First-principles data

Compound, Space group, Theory, Result, experiment
Fe3P6O20, C2221, HSE06, largest unsigned sphere-projected magnetic moment among iron sites 4.13 Bohr magnetons; largest unsigned sphere-projected magnetic moment among oxygen sites 0.12 Bohr magnetons, -
LaCo3Ni2, P6/mmm, r2SCAN, optical absorption per unit volume of a small spherical particle in water between 400 and 700 nm 15 μm²/μm³; optical absorption per unit volume of a small spherical particle in water between 700 and 1350 nm 4.7 μm²/μm³, -
CsCuHfTe2Se, P21/m, r2SCAN+rVV10, volume 30.1 Å^3/atom, -
ZrIrAl, Amm2, r2SCAN, D(EF) 0.62 per eV per atom, -
CsHI6, P-1, r2SCAN+rVV10, absolute value of the nuclear quadrupole coupling constant of hydrogen 0.032 MHz; max. NQR freq. (H) 0.025 MHz, -
Ni2CuZn6, P-3m1, r2SCAN, absorptive part of the interband relative permittivity at 0.5 eV 46; absorptive part of the interband relative permittivity at 0.75 eV 20; absorptive part of the interband relative permittivity at 1 eV 10; absorptive part of the interband relative permittivity at 1.25 eV 6.5; absorptive part of the interband relative permittivity at 1.5 eV 7.2; absorptive part of the interband relative permittivity at 2 eV 7.6, -
W2MnFe3, R-3m, r2SCAN, N(EF) with SOC 0.77 per eV per atom; E_coh with spin-orbit coupling 5.22 eV per atom, -
LaAgTe2, P2/m, r2SCAN+rVV10, mean Bader atomic volume of silver 23.3 Å3; mean Bader atomic volume of lanthanum 23.3 Å3; mean Bader atomic volume of tellurium 43.4 Å3, -
FeCoNi2, Cmmm, r2SCAN, number of electrons in occupied 3d states per Fe atom 6.7; occupied Fe 3d band center relative to the Fermi level -3.33 eV; number of electrons in occupied 3d states per Co atom 7.7; occupied Co 3d band center relative to the Fermi level -2.98 eV; number of electrons in occupied 3d states per Ni atom 8.8; occupied Ni 3d band center relative to the Fermi level -2.46 eV, -
Sr2Pt9Al16, Immm, r2SCAN, N(EF) with SOC 0.30 per eV per atom, -
Sr2InSn, P4/mmm, r2SCAN, unscreened Drude plasma energy 5.06 eV; minimum unscreened plasma energy over polarizations 4.71 eV; lowest plasmon frequency 10.84 eV; plasmonic quality factor −ε1/ε2 at 633 nm 1.0; solar absorptivity of the opaque material 33 %; luminous transmittance of a 10 nm thick film 46 %, -
CaPtSi3, I4mm, r2SCAN, optical absorption per unit volume of a small spherical particle in water between 400 and 700 nm 14 μm²/μm³; optical absorption per unit volume of a small spherical particle in water between 700 and 1350 nm 5.2 μm²/μm³, -
Ca2CrN2, C2/m, r2SCAN, B/G 1.75; vl 6.72 km s⁻¹; transverse acoustic velocity 3.83 km s⁻¹; mean sound speed 4.26 km s⁻¹; θD 508 K; theoretical minimum κL 1.3 W/mK, -
EuBO3, P-1, r2SCAN shifted to the HSE06 gap, threshold energy for direct absorption of 1 per micrometer 2.85 eV; computed absorption onset energy minus bandgap 0.04 eV; threshold energy for direct absorption of 10 per micrometer 2.88 eV; absorption coefficient at 589 nm from direct transitions 0.00 per μm; theoretical maximum power conversion efficiency of a 0.5 μm thick solar cell from direct absorption 6.3 %, -
NaMgSb, P4/nmm, r2SCAN+rVV10 shifted to the HSE06 gap, refractive index in the long-wavelength limit 2.88; ε∞ 8.30; optical constant n at 589 nm 3.43; birefringence Δn at long wavelengths 0.066; birefringence value (Δn) at λ = 589 nm 0.165; threshold energy for direct absorption of 1 per micrometer 2.05 eV, -
Lu2Si2O7, P21/c, r2SCAN shifted to the HSE06 gap, refractive index in the long-wavelength limit 1.74; ε∞ 3.03; optical constant n at 589 nm 1.76; birefringence Δn at long wavelengths 0.043; birefringence value (Δn) at λ = 589 nm 0.045; Abbe no. 68, Lu2Si2O7 (C2/m): refractive index 1.74 (Ce-doped)